Simulation summary

Compound  Space group  Case  Method  Remark  Result
cubic Al3Sc (scandium trialuminide)  Pm-3m, no. 221  L1₂ structure, shear on (110) along [001], all other stresses relaxed  r2SCAN  past the first instability in r2SCAN  minimum acoustic wave modulus ρv_min² (24.5% shear strain) 9.1 GPa; minimum acoustic wave modulus ρv_min² (28% shear strain) 6.0 GPa; minimum acoustic wave modulus ρv_min² (31.5% shear strain) 2.8 GPa
hexagonal Ru (ruthenium metal)  P63/mmc, no. 194  fully relaxed (11-22)[-1-123] shear deformation  r2SCAN  -  minimum acoustic wave modulus ρv_min² (7% shear strain) 153.6 GPa